Calculated properties

a shorted capacitor of tetragonal (P4mm) BaTiO3 (001) on SrO-ended SrRuO3(001) and under Ag(001) (17 cation planes thick, ending in TiO2, cubic perovskite SrRuO3 and fcc Ag strained to fit the film, abrupt single-domain model, polarized away from the top interface, at the interface that the polarization points toward) was studied in r2SCAN+rVV10 (remark: not checked against measurements), where its number of contacts from film Ti to electrode O, normalized by interface area equals 6.4 per nm², its minimum distance between Ti in the film and O in the electrode equals 1.81 Å, its average Ti–O contact length (Ti in the film, O in the electrode) equals 1.81 Å, its number of contacts from film O to electrode Sr, normalized by interface area equals 25.4 per nm², its minimum distance between O in the film and Sr in the electrode equals 2.85 Å and its average O–Sr contact length (O in the film, Sr in the electrode) equals 2.85 Å.